{"formula": "As3 K1 Mg4", "sg": "R-3m", "xc": "r2SCAN+rVV10", "electron density of states mass [m_e]": 0.47, "effective density of conduction states at 300 K [per cm³]": 8e+18, "distance to the next conduction band [eV]": 0.89, "hole mass [m_e]": 0.85, "hole density of states mass [m_e]": 1.8, "effective density of valence states at 300 K [per cm³]": 5.9e+19}
{"formula": "Rb4 S13 Tc6", "sg": "C2/c", "xc": "DFT-r2SCAN", "gap slope with pressure [meV/GPa]": 8.7, "computed gap slope with log volume [eV]": -0.25, "computed least direct gap slope with log volume [eV]": -0.31, "hydrostatic bulk modulus [GPa]": 28.2}
{"formula": "Ag1 Bi4 Rh3 Sr2", "sg": "P-4m2", "xc": "r2SCAN+rVV10", "reflectance (450 nm) [%]": 28, "reflectance (550 nm) [%]": 44, "reflectance (633 nm) [%]": 51, "reflectance (650 nm) [%]": 52}
{"formula": "CrVO3", "sg": "P1", "xc": "r2SCAN+U", "computed least direct gap [eV]": 1.17}
{"formula": "Au1 Pd1 Ta1", "sg": "Imm2", "xc": "DFT-r2SCAN", "states at Fermi level with spin-orbit coupling [per eV per atom]": 0.43}
{"formula": "Al3 Nb1 Pd2", "sg": "P4/mmm", "xc": "DFT-r2SCAN", "colour CIELAB (L*)": 79, "colour CIELAB (a*)": 1, "colour CIELAB (b*)": 11, "colour CIELAB (C*)": 11}
{"formula": "As2 Pb2 Ra1", "sg": "R-3m", "xc": "r2SCAN+rVV10", "field gradient Vzz (Ra) [×10²¹ V/m²]": -10.1, "field gradient's asymmetry (Ra)": 0.00, "field gradient Vzz (Pb) [×10²¹ V/m²]": -9.56, "field gradient's asymmetry (Pb)": 0.00, "field gradient Vzz (As) [×10²¹ V/m²]": -6.46, "field gradient's asymmetry (As)": 0.00}
{"formula": "Ni1 Pt9 V2", "sg": "P4/mmm", "xc": "DFT-r2SCAN", "nearest neighbours (V–Pt) [Å]": 2.68, "nearest neighbours (Ni–Pt) [Å]": 2.74, "nearest neighbours (Pt–Pt) [Å]": 2.74}
{"formula": "Cd1 Cl5 Mn1 Rb1", "sg": "C2/c", "xc": "r2SCAN+U+rVV10", "distance to the next valence band of its spin [eV]": 0.03}
{"formula": "Co5Ni2Ga", "sg": "Amm2", "xc": "DFT-r2SCAN", "states at the Fermi level per eV per atom of its element (Co 3d)": 0.93, "states at the Fermi level per eV per atom of its element (Ni 3d)": 0.63, "states at the Fermi level per eV per atom of its element (Ga 4s)": 0.045, "states at the Fermi level per eV per atom of its element (Ga 4p)": 0.24}
{"formula": "B1 Pt6 Y2", "sg": "P-3m1", "xc": "DFT-r2SCAN", "colour CIELAB (L*)": 76, "colour CIELAB (a*)": 3, "colour CIELAB (b*)": -3, "colour CIELAB (C*)": 4}
{"formula": "BaHgS2", "sg": "Pmc21", "xc": "r2SCAN+rVV10", "bulk modulus [GPa]": 42}
{"formula": "Cu1 Ga2 Y1", "sg": "Cmmm", "xc": "DFT-r2SCAN", "mean Bader basin volume (Y) [Å³]": 16.3, "mean Bader basin volume (Cu) [Å³]": 16.5, "mean Bader basin volume (Ga) [Å³]": 20.2}
{"formula": "ordered Ta₀.₅Nb₀.₅O₂", "sg": "I4₁md", "xc": "DFT-r2SCAN", "bulk modulus [GPa]": 264}
{"formula": "N7 Np1 Pa3", "sg": "Cmcm", "xc": "r2SCAN shifted to the HSE06 gap", "refractive index at long wavelengths": 3.10, "electronic permittivity": 9.61, "refractive index at 589 nm": 3.46, "birefringence at long wavelengths": 0.020, "birefringence at 589 nm": 0.008, "onset of direct absorption at 1 per μm [eV]": 2.38}
{"formula": "K2CoBr5", "sg": "I4mm", "xc": "r2SCAN+U+rVV10", "quadrupole coupling size (Co) [MHz]": 68.2, "highest NQR line (Co) [MHz]": 13.1}
{"formula": "F1 Mn1 Na2 O4 P1", "sg": "P2₁/c", "xc": "DFT-HSE06", "computed band gap [eV]": 5.04}
{"formula": "BaCa2Au2", "sg": "Cmc21", "xc": "DFT-r2SCAN", "field gradient Vzz (Ba) [×10²¹ V/m²]": -5.61, "field gradient's asymmetry (Ba)": 0.52, "quadrupole coupling size (Ba) [MHz]": 32.0, "highest NQR line (Ba) [MHz]": 16.7}
{"formula": "K2 Se2 Zn1", "sg": "Ibam", "xc": "r2SCAN with spin–orbit coupling", "valence spin splitting [meV]": 0.00, "valence spin splitting coefficient α [eV Å]": 0.00, "conduction spin splitting [meV]": 0.00, "conduction spin splitting coefficient α [eV Å]": 0.00}
{"formula": "Ca2PtGa7", "sg": "P-4m2", "xc": "DFT-r2SCAN", "energy of formation [eV per atom]": -0.55}
{"formula": "C₁₄H₁₈F₆N₂O₂", "sg": "P-1", "xc": "r2SCAN+rVV10 shifted to the HSE06 gap", "onset of direct absorption at 1 per μm [eV]": 5.69, "computed onset above band gap [eV]": 0.06, "onset of direct absorption at 10 per μm [eV]": 5.72, "direct absorption at 589 nm [per μm]": 0.00, "efficiency of an ideal solar cell 0.5 μm thick by direct absorption [%]": 0.0}
{"formula": "C₆H₈K₂O₈", "sg": "P2₁/c", "xc": "r2SCAN+rVV10 shifted to the HSE06 gap", "onset of direct absorption at 1 per μm [eV]": 6.69, "computed onset above band gap [eV]": 0.04, "onset of direct absorption at 10 per μm [eV]": 6.73, "direct absorption at 589 nm [per μm]": 0.00, "efficiency of an ideal solar cell 0.5 μm thick by direct absorption [%]": 0.0}
{"formula": "Cu4 Pd8 Y1", "sg": "I4/mmm", "xc": "DFT-r2SCAN", "colour CIELAB (L*)": 79, "colour CIELAB (a*)": 1, "colour CIELAB (b*)": 1, "colour CIELAB (C*)": 2}
{"formula": "Br5 Mg1 Mn1 Rb1", "sg": "C2/c", "xc": "r2SCAN+U+rVV10", "electron density of states mass [m_e]": 0.53, "effective density of conduction states at 300 K [per cm³]": 9.6e+18, "distance to the next conduction band of its spin [eV]": 0.21, "hole mass [m_e]": 8.6, "hole density of states mass [m_e]": 7.0, "effective density of valence states at 300 K [per cm³]": 4.7e+20}